Calculated properties

monoclinic (P21/c) HfO2 with Mg on 3.12% of the cation sites and compensating vacancies on 1.56% of the O sites, stress-free, one quasi-random Hf31MgO63 cell
functional: r2SCAN
remark: not checked against measurements
shortest edge length of the pseudo-cubic unit cell: 5.118 Å
pseudocubic lattice parameter bpc, with apc ≤ bpc ≤ cpc: 5.173 Å
largest of the three pseudocubic cell lengths: 5.292 Å

Y,Nb-codoped polar orthorhombic ZrO₂ (Pca2₁) with 6.25% Y and 6.25% Nb on the cation sites, polar-phase (001) in-plane lattice, ε∥ = 0%, this phase in its lowest-energy epitaxial orientation, single quasirandom Zr₂₈Y₂Nb₂O₆₄ supercell
functional: PBEsol
remark: not checked against measurements
shortest edge length of the pseudo-cubic unit cell: 5.059 Å
pseudocubic lattice parameter bpc, with apc ≤ bpc ≤ cpc: 5.079 Å
largest of the three pseudocubic cell lengths: 5.262 Å

monoclinic Hf₀.₅Zr₀.₅O₂, space group P21/c, doped with cadmium (3.12% of cation sites) and containing 1.56% compensating oxygen vacancies, zero pressure, one Zr₁₆Hf₁₅CdO₆₃ SQS
functional: r2SCAN+rVV10
remark: not checked against measurements
shortest edge length of the pseudo-cubic unit cell: 5.120 Å
pseudocubic lattice parameter bpc, with apc ≤ bpc ≤ cpc: 5.207 Å
largest of the three pseudocubic cell lengths: 5.290 Å

antipolar orthorhombic (Pbca) ZrO2 with Dy on 12.5% of the cation sites and compensating vacancies on 3.12% of the O sites, stress-free, one quasi-random Zr28Dy4O62 cell
functional: r2SCAN
remark: not checked against measurements
shortest edge length of the pseudo-cubic unit cell: 5.097 Å
pseudocubic lattice parameter bpc, with apc ≤ bpc ≤ cpc: 5.160 Å
largest of the three pseudocubic cell lengths: 5.288 Å

aluminum and niobium co-doped tetragonal-phase HfO₂ (P42/nmc), at 6.25% and 6.25% of cation sites, respectively, polar-phase (001) in-plane lattice, ε∥ = 0%, this phase in its lowest-energy epitaxial orientation, single quasirandom Hf₂₈Al₂Nb₂O₆₄ supercell
functional: LDA
remark: not checked against measurements; the tetragonal cell is distorted, and is tetragonal only on average
shortest edge length of the pseudo-cubic unit cell: 4.941 Å
pseudocubic lattice parameter bpc, with apc ≤ bpc ≤ cpc: 5.019 Å
largest of the three pseudocubic cell lengths: 5.179 Å

tetragonal P42/nmc ZrO₂ with Si substituting 6.25% of the cations, polar-phase (001) in-plane lattice, ε∥ = 0%, this phase in its lowest-energy epitaxial orientation, single quasirandom Zr₃₀Si₂O₆₄ supercell
functional: r2SCAN+rVV10
remark: not checked against measurements; the tetragonal cell is distorted, and is tetragonal only on average
shortest edge length of the pseudo-cubic unit cell: 5.049 Å
pseudocubic lattice parameter bpc, with apc ≤ bpc ≤ cpc: 5.056 Å
largest of the three pseudocubic cell lengths: 5.306 Å

monoclinic HfO₂, space group P21/c, doped with aluminum (6.25% of cation sites) and containing 1.56% compensating oxygen vacancies, polar-phase (001) in-plane lattice, ε∥ = -2%, this phase in its lowest-energy epitaxial orientation, single quasirandom Hf₃₀Al₂O₆₃ supercell
functional: PBEsol
remark: not checked against measurements
shortest edge length of the pseudo-cubic unit cell: 4.898 Å
pseudocubic lattice parameter bpc, with apc ≤ bpc ≤ cpc: 5.114 Å
largest of the three pseudocubic cell lengths: 5.328 Å

tetragonal (P42/nmc) ZrO2 with Ti on 6.25% of the cation sites, clamped to the polar phase's (001) plane at +1% biaxial strain, in its own lowest orientation, one quasi-random Zr30Ti2O64 cell
functional: LDA
remark: not checked against measurements; the tetragonal cell is distorted, and is tetragonal only on average
shortest edge length of the pseudo-cubic unit cell: 5.000 Å
pseudocubic lattice parameter bpc, with apc ≤ bpc ≤ cpc: 5.045 Å
largest of the three pseudocubic cell lengths: 5.253 Å

(Y, F)-codoped HfO₂ in the antipolar Pbca structure (6.25% cation and 3.12% anion substitution, respectively), zero pressure, one Hf₃₀Y₂O₆₂F₂ SQS
functional: LDA
remark: not checked against measurements
shortest edge length of the pseudo-cubic unit cell: 4.967 Å
pseudocubic lattice parameter bpc, with apc ≤ bpc ≤ cpc: 5.026 Å
largest of the three pseudocubic cell lengths: 5.192 Å

aluminum and germanium co-doped monoclinic ZrO₂ (P21/c) on 6.25% and 3.12% of cation sites respectively, with 1.56% of O sites vacant for charge compensation, zero pressure, one Zr₂₉Al₂GeO₆₃ SQS
functional: r2SCAN+rVV10
remark: not checked against measurements
shortest edge length of the pseudo-cubic unit cell: 5.106 Å
pseudocubic lattice parameter bpc, with apc ≤ bpc ≤ cpc: 5.148 Å
largest of the three pseudocubic cell lengths: 5.331 Å

non-polar orthorhombic Hf₀.₂₅Zr₀.₇₅O₂ (space group Pbcn) doped with 3.12 cat.% Ce, zero pressure, one Zr₂₄Hf₇CeO₆₄ SQS
functional: r2SCAN
shortest edge length of the pseudo-cubic unit cell: 4.991 Å
pseudocubic lattice parameter bpc, with apc ≤ bpc ≤ cpc: 5.236 Å
largest of the three pseudocubic cell lengths: 5.722 Å

antipolar orthorhombic (Pbca) ZrO₂ doped with 6.25 cat.% Gd, charge-compensated by oxygen vacancies on 1.56% of the O sites, polar-phase (001) in-plane lattice, ε∥ = 0%, this phase in its lowest-energy epitaxial orientation, single quasirandom Zr₃₀Gd₂O₆₃ supercell
functional: LDA
remark: not checked against measurements
shortest edge length of the pseudo-cubic unit cell: 5.018 Å
pseudocubic lattice parameter bpc, with apc ≤ bpc ≤ cpc: 5.043 Å
largest of the three pseudocubic cell lengths: 5.216 Å

Hf₀.₅Zr₀.₅O₂ in the tetragonal P42/nmc structure with Lu replacing 6.25% of the cations, charge-balanced by vacancies on 1.56% of the O sites, zero pressure, one Hf₁₅Zr₁₅Lu₂O₆₃ SQS
functional: LDA
remark: not checked against measurements
shortest edge length of the pseudo-cubic unit cell: 5.027 Å
pseudocubic lattice parameter bpc, with apc ≤ bpc ≤ cpc: 5.034 Å
largest of the three pseudocubic cell lengths: 5.086 Å

non-polar orthorhombic (Pbcn) HfO2 with Se on 6.25% of the anion sites, unstrained Hf₃₂O₆₀Se₄ supercell
functional: r2SCAN
remark: not checked against measurements
shortest edge length of the pseudo-cubic unit cell: 5.035 Å
pseudocubic lattice parameter bpc, with apc ≤ bpc ≤ cpc: 5.255 Å
largest of the three pseudocubic cell lengths: 5.767 Å

tetragonal P42/nmc Hf₀.₅Zr₀.₅O₂ with Ge substituting 6.25% of the cations, polar-phase (001) in-plane lattice, ε∥ = -2%, this phase in its lowest-energy epitaxial orientation, single quasirandom Hf₁₅Zr₁₅Ge₂O₆₄ supercell
functional: r2SCAN+rVV10
remark: not checked against measurements
shortest edge length of the pseudo-cubic unit cell: 4.917 Å
pseudocubic lattice parameter bpc, with apc ≤ bpc ≤ cpc: 5.105 Å
largest of the three pseudocubic cell lengths: 5.172 Å

HfO₂ in the tetragonal P42/nmc structure with Mg replacing 3.12% of the cations, charge-balanced by vacancies on 1.56% of the O sites, polar-phase (111) in-plane lattice, ε∥ = 0%, this phase in its lowest-energy epitaxial orientation, single quasirandom Hf₃₁MgO₆₃ supercell
functional: LDA
remark: not checked against measurements; the tetragonal cell is distorted, and is tetragonal only on average
shortest edge length of the pseudo-cubic unit cell: 5.001 Å
pseudocubic lattice parameter bpc, with apc ≤ bpc ≤ cpc: 5.044 Å
largest of the three pseudocubic cell lengths: 5.095 Å

polar Pca2₁ ZrO₂ containing Sc on 6.25% of cation sites together with compensating O-site vacancies on 1.56% of O sites, polar-phase (001) in-plane lattice, ε∥ = +3%, this phase in its lowest-energy epitaxial orientation, single quasirandom Zr₃₀Sc₂O₆₃ supercell
functional: PBEsol
remark: not checked against measurements
shortest edge length of the pseudo-cubic unit cell: 4.957 Å
pseudocubic lattice parameter bpc, with apc ≤ bpc ≤ cpc: 5.201 Å
largest of the three pseudocubic cell lengths: 5.404 Å

antipolar orthorhombic (Pbca) Hf₀.₅Zr₀.₅O₂ doped with 3.12 cat.% Mg, charge-compensated by oxygen vacancies on 1.56% of the O sites, zero pressure, one Zr₁₆Hf₁₅MgO₆₃ SQS
functional: LDA
remark: not checked against measurements
shortest edge length of the pseudo-cubic unit cell: 4.966 Å
pseudocubic lattice parameter bpc, with apc ≤ bpc ≤ cpc: 5.028 Å
largest of the three pseudocubic cell lengths: 5.186 Å

yttrium–scandium co-doped tetragonal Hf₀.₅Zr₀.₅O₂ (P42/nmc), on 3.12% and 3.12% of cation sites respectively, with 1.56% of O sites vacant as compensation, zero pressure, one Hf₁₅Zr₁₅YScO₆₃ SQS
functional: PBEsol
remark: not checked against measurements
shortest edge length of the pseudo-cubic unit cell: 5.064 Å
pseudocubic lattice parameter bpc, with apc ≤ bpc ≤ cpc: 5.066 Å
largest of the three pseudocubic cell lengths: 5.158 Å

antipolar orthorhombic (Pbca) HfO2 with Nb on 12.5% of the cation sites and N on 6.25% of the anion sites, stress-free, one quasi-random Hf28Nb4O60N4 cell
functional: r2SCAN
remark: not checked against measurements
shortest edge length of the pseudo-cubic unit cell: 4.989 Å
pseudocubic lattice parameter bpc, with apc ≤ bpc ≤ cpc: 5.055 Å
largest of the three pseudocubic cell lengths: 5.220 Å

(Nb, N)-codoped HfO₂ in the antipolar Pbca structure (3.12% cation and 1.56% anion substitution, respectively), zero pressure, one Hf₃₁NbO₆₃N SQS
functional: r2SCAN+rVV10
remark: not checked against measurements
shortest edge length of the pseudo-cubic unit cell: 4.987 Å
pseudocubic lattice parameter bpc, with apc ≤ bpc ≤ cpc: 5.045 Å
largest of the three pseudocubic cell lengths: 5.219 Å

Hf₀.₅Zr₀.₅O₂ with the tetragonal P42/nmc structure, polar-phase (111) in-plane lattice, ε∥ = +1%, this phase in its lowest-energy epitaxial orientation, single quasirandom Hf₁₆Zr₁₆O₆₄ supercell
functional: r2SCAN+rVV10
remark: not checked against measurements
shortest edge length of the pseudo-cubic unit cell: 5.077 Å
pseudocubic lattice parameter bpc, with apc ≤ bpc ≤ cpc: 5.078 Å
largest of the three pseudocubic cell lengths: 5.212 Å

monoclinic (P21/c) ZrO2 with Y on 6.25% of the cation sites and compensating vacancies on 1.56% of the O sites, with the dopants filling adjacent cation planes in turn, normal to the polar phase's b axis, stress-free, Zr30Y2O63 cell
functional: r2SCAN+rVV10
shortest edge length of the pseudo-cubic unit cell: 5.151 Å
pseudocubic lattice parameter bpc, with apc ≤ bpc ≤ cpc: 5.240 Å
largest of the three pseudocubic cell lengths: 5.311 Å

HfO₂:Ge (18.8 cat%) in the monoclinic P21/c phase, zero pressure, one Hf₂₆Ge₆O₆₄ SQS
functional: r2SCAN+rVV10
remark: not checked against measurements; the monoclinic phase is strongly distorted
shortest edge length of the pseudo-cubic unit cell: 5.038 Å
pseudocubic lattice parameter bpc, with apc ≤ bpc ≤ cpc: 5.048 Å
largest of the three pseudocubic cell lengths: 5.338 Å